Crystal & Symmetry & Case & Theory & Remark & Result \\
\hline
Ti4WCo3 & P4/mmm & (110)-oriented surface, slab thickness = 6.4 Å & r²SCAN & - & density of electronic states g(E) within roughly 0.2 eV on either side of the Fermi level 0.953 states/eV per atom \\
BaMg2Ag4Zn & R-3m & (11-20)-oriented surface, slab thickness = 6.9 Å & GGA-PBEsol & - & density of electronic states g(E) within roughly 0.2 eV on either side of the Fermi level 0.515 states/eV per atom \\
Cu2Al & - & film, in (001) orientation,, approximately 11 Å thick & WC & - & density of electronic states g(E) within roughly 0.2 eV on either side of the Fermi level 0.267 states/eV per atom \\
La3N2S & P-3m1 & - & HSE & - & density of electronic states g(E) within roughly 0.2 eV on either side of the Fermi level 0.194 states/eV per atom \\
FePt2Au & R-3m & (11-20)-oriented surface, slab thickness = 6.9 Å & r²SCAN+rVV10 & - & density of electronic states g(E) within roughly 0.2 eV on either side of the Fermi level 0.582 states/eV per atom; near-EF spin polarization -30.01 %; highest spin magnetic moment among all atomic sites 3.452 μB \\
LaAuCuGa2 & P4/nmm & (110)-oriented surface, slab thickness = 8.7 Å & HSE & doubtful & density of electronic states g(E) within roughly 0.2 eV on either side of the Fermi level 0.384 states/eV per atom \\
Mg3HfAu4 & P4/mmm & (110)-oriented surface, slab thickness = 9.1 Å & GGA-PBEsol & doubtful & density of electronic states g(E) within roughly 0.2 eV on either side of the Fermi level 0.562 states/eV per atom \\
V2O3 & C2/m & (001)-oriented surface, slab thickness = 12.9 Å & r²SCAN & - & density of electronic states g(E) within roughly 0.2 eV on either side of the Fermi level 0.417 states/eV per atom; near-EF spin polarization 86.23 % \\
PtPdSi2 & P21/m & (010) surface, 7.1 Å film & r²SCAN+rVV10 & - & density of electronic states g(E) within roughly 0.2 eV on either side of the Fermi level 0.337 states/eV per atom \\
Ca2Zn3Ge & Pmc2_1 & (010)-oriented surface, slab thickness = 7.7 Å & GGA-PBEsol & doubtful & density of electronic states g(E) within roughly 0.2 eV on either side of the Fermi level 0.582 states/eV per atom \\
NiAg2Al5 & R3m & (11-20)-oriented surface, slab thickness = 4.3 Å & LDA & doubtful: the cells may differ in a second way, such as a distortion that only some of them made, so their differences needn't come from the stated change & density of electronic states g(E) within roughly 0.2 eV on either side of the Fermi level 0.539 states/eV per atom \\
Ta4Al2CN & P-3m1 & (11-20)-oriented surface, slab thickness = 4.5 Å & r²SCAN & - & density of electronic states g(E) within roughly 0.2 eV on either side of the Fermi level 0.435 states/eV per atom \\
Mn3Co & - & film, in (0001) orientation,, approximately 8 Å thick, with Ir on the outermost Co sites & GGA-PBEsol & - & density of electronic states g(E) within roughly 0.2 eV on either side of the Fermi level 1.152 states/eV per atom \\
CaPtSi & Pnma & (010)-oriented surface, slab thickness = 6.5 Å & r²SCAN & - & density of electronic states g(E) within roughly 0.2 eV on either side of the Fermi level 0.425 states/eV per atom \\
CdSn4Te5 & I4/m & - & HSE & - & density of electronic states g(E) within roughly 0.2 eV on either side of the Fermi level 0.082 states/eV per atom \\
Ba8Mg & I4/mmm & - & BEEF-vdW & - & density of electronic states g(E) within roughly 0.2 eV on either side of the Fermi level 1.361 states/eV per atom \\